{"formula": "ScAlO3", "sg": "#194", "xc": "r2SCAN", "rigidity modulus [GPa]": 112, "Young's modulus (Y) [GPa]": 285, "observed": "ScAlO3 (perovskite, Pnma): shear modulus 140 GPa (isotropic aggregate value)"}
{"formula": "TiS2 in bilayer form", "xc": "r2SCAN+rVV10", "interlayer normal stiffness [GPa/nm]": 70.7, "shear stiffness Ks [GPa/nm]": 22.5, "interlayer gap between outermost atomic planes [angstrom]": 2.95}
{"formula": "AlF3 (01-12) [R-3c]/ZrO2 (100) [P42/nmc] stack", "xc": "r2SCAN+rVV10", "work of separation [J m⁻²]": 0.543, "shortest nearest-neighbor distance across the interface [angstrom]": 2.22, "interfacial dipole [eV]": -0.757}
{"formula": "Pt (100) [Fm-3m]/SrSe (100) [Fm-3m] contact", "xc": "r2SCAN+rVV10 with HSE06 band edges", "remark": "this method failed a lab check: a barrier's change between two metals on one substrate", "Schottky barrier height for electrons [eV]": 1.38, "Schottky barrier height for holes [eV]": 1.56}
{"formula": "IrTe2/ML ZrS3", "xc": "r2SCAN+rVV10", "unrelaxed separation energy per unit area [J m⁻²]": 0.290, "monolayer–substrate separation [angstrom]": 3.42, "contact work function [eV]": 5.17}
{"formula": "Mo (110)/TaN (001) (rock salt structure)", "xc": "r2SCAN+rVV10", "contact angle θ [degrees]": 83.5, "equilibrium interfacial distance d0 [angstrom]": 2.10}
{"formula": "MgGeO3 (110) [C2/c]/In2Ge2O7 (010) [C2/m]", "xc": "r2SCAN+rVV10 with HSE06 band edges", "Ev(MgGeO3) - Ev(In2Ge2O7) [eV]": -0.249, "Ec(MgGeO3) - Ec(In2Ge2O7) [eV]": 0.459}
{"formula": "ZnO (0001)A [P63mc]/MoS2 (0001) [R3m] stack", "xc": "r2SCAN+rVV10", "work of separation [J m⁻²]": 0.616, "shortest nearest-neighbor distance across the interface [angstrom]": 2.58, "interfacial dipole [eV]": 0.237}
{"formula": "Zn4BeSi2O8(O2)", "sg": "#4", "xc": "TASK", "calculated Eg^dir − Eg (TASK) [eV]": 0.59}
{"formula": "Fm-3m Xe(111) on P-3m1 CaMg2As2(0001)", "xc": "r2SCAN+rVV10", "work of separation [J m⁻²]": 0.172, "shortest nearest-neighbor distance across the interface [angstrom]": 3.37, "interfacial dipole [eV]": -0.867}
{"formula": "BaF2 (110) [Fm-3m]/BaZnOS (110) [Cmcm] stack", "xc": "r2SCAN+rVV10", "work of separation [J m⁻²]": 0.677, "shortest nearest-neighbor distance across the interface [angstrom]": 1.97, "interfacial dipole [eV]": -1.41}
{"formula": "Pr3Ir7Ga2", "sg": "#166", "xc": "r2SCAN", "rigidity modulus [GPa]": 84, "Young's modulus (Y) [GPa]": 219}
{"formula": "Im-3m V(100) on Fm-3m TiN(100)", "xc": "r2SCAN+rVV10", "work of separation [J m⁻²]": 4.82, "shortest nearest-neighbor distance across the interface [angstrom]": 1.95, "work function difference (V minus TiN) [eV]": 1.02}
{"formula": "HfMoC2", "sg": "P63/mmc", "xc": "r2SCAN", "density [g/cm3]": 11.08, "signed distance to the hull of all other phases (positive above) [meV atom⁻¹]": -6, "cohesive energy Ec [eV/atom]": 7.44, "total DOS at the Fermi energy [per eV per atom]": 0.03}
{"formula": "Mn2Ga5", "sg": "#127", "xc": "r2SCAN", "misfit strain for the best symmetry-preserving match to InP(001) [%]": 4.9, "smallest commensurate supercell area on InP(001) with strain ≤ 2% [Å²]": 157, "misfit strain for the best simple symmetry-preserving match to InP(001) [%]": 4.9, "epitaxial strain on InP(001) (best simple match) [%]": 4.9}
{"formula": "ZnO (0001)B [P63mc]/ZrSe2 (0001) [P-3m1] stack, fit 2", "xc": "r2SCAN+rVV10", "work of separation [J m⁻²]": 0.673, "shortest nearest-neighbor distance across the interface [angstrom]": 2.38}
{"formula": "Fm-3m LaS(100) on P63/mmc Ti(0001)", "xc": "r2SCAN+rVV10", "work of separation [J m⁻²]": 1.97, "shortest nearest-neighbor distance across the interface [angstrom]": 2.46, "work function difference (LaS minus Ti) [eV]": -2.67}
{"formula": "TiSi2 (010) [Cmcm]/PrN (100) [Fm-3m] stack", "xc": "r2SCAN+rVV10", "remark": "this method failed a lab check: work of separation", "work of separation [J m⁻²]": 3.27}
{"formula": "BeGa5SiBAs8", "sg": "#111", "xc": "r2SCAN", "V/N [A^3/atom]": 20.4}
{"formula": "Ta4Ga2N", "sg": "#123", "xc": "r2SCAN", "calculated band-gap energy [eV]": 0.00}
{"formula": "In0.3125Ga0.6875As/In0.1875Al0.8125As0.125P0.875 on In0.25Ga0.75As(001)", "xc": "HSE06 with spin–orbit coupling", "Ec(In0.1875Al0.8125As0.125P0.875) - Ec(In0.3125Ga0.6875As) [eV]": 0.309, "Ev(In0.3125Ga0.6875As) - Ev(In0.1875Al0.8125As0.125P0.875) [eV]": 0.696, "calculated energy gap of In0.3125Ga0.6875As [eV]": 0.809, "calculated energy gap of In0.1875Al0.8125As0.125P0.875 [eV]": 1.81}
{"formula": "AlGaN (Al fraction 0.4375)/AlGaN (Al fraction 0.625) heterojunction grown on AlN(0001)", "xc": "HSE06 with spin–orbit coupling", "Ec(Al0.625Ga0.375N) - Ec(Al0.4375Ga0.5625N) [eV]": 0.274, "calculated energy gap of Al0.4375Ga0.5625N [eV]": 4.26, "calculated energy gap of Al0.625Ga0.375N [eV]": 4.69}
{"formula": "Pm-3m YZn(110) on Fm-3m GeTe(110)", "xc": "r2SCAN+rVV10 with HSE06 band edges", "remark": "this method failed a lab check: a barrier's change between two metals on one substrate", "Schottky barrier height for electrons [eV]": 0.644, "Schottky barrier height for holes [eV]": -0.363}
{"formula": "PtS2 (0001) [P-3m1]/ZnGa2O4 (111) [Fd-3m] stack", "xc": "r2SCAN+rVV10", "work of separation [J m⁻²]": 0.818, "shortest nearest-neighbor distance across the interface [angstrom]": 2.23, "interfacial dipole [eV]": -0.289}
{"formula": "Al (111) [Fm-3m]/Sm2O2S (01-11) [P-3m1] stack", "xc": "r2SCAN+rVV10", "remark": "this method failed a lab check: work of separation", "work of separation [J m⁻²]": 0.896}
{"formula": "ZrSe3 on SnS2", "xc": "r2SCAN+rVV10 with HSE06 band edges", "remark": "this method failed a lab check: barrier for holes", "Ev(SnS2) - Ev(ZrSe3) [eV]": -1.55}
{"formula": "ZrO2 (001) [P42/nmc]/Cu2CdSnS4 (001) [I-42m]", "xc": "r2SCAN+rVV10 with HSE06 band edges", "Ev(ZrO2) - Ev(Cu2CdSnS4) [eV]": -3.73, "Ec(ZrO2) - Ec(Cu2CdSnS4) [eV]": 0.897}
{"formula": "P-3m1 MgI2(0001) on P-3m1 BaMg2Sb2(0001)", "xc": "r2SCAN+rVV10 with HSE06 band edges", "Ev(MgI2) - Ev(BaMg2Sb2) [eV]": -2.93, "Ec(MgI2) - Ec(BaMg2Sb2) [eV]": 0.0452}
{"formula": "BaPd (010) [Cmcm]/NaF (100) [Fm-3m] stack", "xc": "r2SCAN+rVV10", "remark": "this method failed a lab check: work of separation", "work of separation [J m⁻²]": 0.311}
{"formula": "ThNi4Al", "sg": "#65", "xc": "r2SCAN", "density [g/cm3]": 9.49, "signed distance to the hull of all other phases (positive above) [meV atom⁻¹]": -18, "cohesive energy Ec [eV/atom]": 5.21, "total DOS at the Fermi energy [per eV per atom]": 0.64}
{"formula": "WN (10-12) [P-6m2]/CaS (100) [Fm-3m] contact", "xc": "r2SCAN+rVV10 with HSE06 band edges", "remark": "this method failed a lab check: a barrier's change between two metals on one substrate", "Schottky barrier height for electrons [eV]": 0.912, "Schottky barrier height for holes [eV]": 2.48}
{"formula": "CdCl2 (0001) [R-3m]/Ta3N5 (001) [Cmcm]", "xc": "r2SCAN+rVV10 with HSE06 band edges", "Ev(CdCl2) - Ev(Ta3N5) [eV]": -4.02, "Ec(CdCl2) - Ec(Ta3N5) [eV]": -1.39}